First-principles data

1. monoclinic zirconia (space group P2$_1$/c), Nb-for-Zr substitution next to a F-for-O substitution, charge +1, spin 1/2, on the O site with 3 Zr at a mean 2.09 Å, about C1 symmetry, nucleus: Zr with 7 O at 2.05 to 2.29 Å, 3.37 Å from the atom with the most spin: HSE06 hybrid DFT (remark: not checked against measurements) ⁹¹Zr quadrupole coupling constant C$_Q$ -25.8 MHz, quadrupole asymmetry parameter 0.07
2. HZO (HfZrO$_4$) (space group Pc), Zr vacancy next to a W-for-Hf substitution, polar orthorhombic phase, Hf and Zr in alternate (001) planes, charge -1, spin 1/2, about C1 symmetry, nucleus: Zr with 7 O at 2.00 to 2.29 Å, 2.13 Å from the atom with the most spin: DD-PBE0 on HSE06 geometries (remark: this charge is never the stable one) ⁹¹Zr quadrupole coupling constant C$_Q$ 31.7 MHz, atomic spin population (Voronoi partitioning) -0.013 electrons